Q: What does PET-MAD-S 1.6 (machine-learned potential) give for Ga4CuIrBa2 [Amm2, No. 38] (remark: without LO-TO splitting)?
A: The highest optical phonon frequency at Γ is 208 cm-1.

Task: estimate the PET-OMat-S (machine-learned potential) result for Zn3Au8 [C2/m, No. 12] (remark: without LO-TO splitting).
Answer: highest optical phonon frequency at Γ 147 cm-1

Q: What does MACE-MPA-0 (machine-learned potential) give for InNi8CuSn2 [P3m1] (remark: without LO-TO splitting)?
A: The highest optical phonon frequency at Γ is 214 cm-1.

Task: estimate the PET-OMat-S (machine-learned potential) result for IrMn2 [C2/m, No. 12] (remark: without LO-TO splitting).
Answer: highest optical phonon frequency at Γ 322 cm-1

Q: What does GGA-PBEsol give for UReB3 [P63/mmc] (+1.6% uniaxial strain along [11-20]) (remark: without LO-TO splitting)?
A: The highest optical phonon frequency at Γ is 948 cm-1.

Task: estimate the rev-vdW-DF2 result for AsSeBr [P6_3mc, No. 186] (remark: without LO-TO splitting).
Answer: highest optical phonon frequency at Γ 261 cm-1

Task: estimate the r2SCAN meta-GGA result for neptunium [P4/nmm, No. 129] ((001)-plane biaxial strain: +3.6%, cell clamped out of plane) (remark: without LO-TO splitting).
Answer: highest optical phonon frequency at Γ 124 cm-1

Task: estimate the PET-OMat-S (machine-learned potential) result for InFe2Mn [P4/mmm, No. 123] (remark: without LO-TO splitting).
Answer: highest optical phonon frequency at Γ 262 cm-1

Task: estimate the HSE06 hybrid DFT result for Pb3Pd2 [P6_3/mmc, No. 194] (remark: without LO-TO splitting).
Answer: highest optical phonon frequency at Γ 157 cm-1

Task: estimate the GGA-PBEsol result for InSbCl6 [C2/m, No. 12] (remark: without LO-TO splitting).
Answer: highest optical phonon frequency at Γ 295 cm-1

Task: estimate the EAM (force field) result for PdPtCo6 [Cm, No. 8] (remark: without LO-TO splitting).
Answer: highest optical phonon frequency at Γ 280 cm-1

Q: What does HSE06 hybrid DFT give for CoFe7 [Fm-3m] (remark: doubtful; without LO-TO splitting)?
A: The highest optical phonon frequency at Γ is 313 cm-1.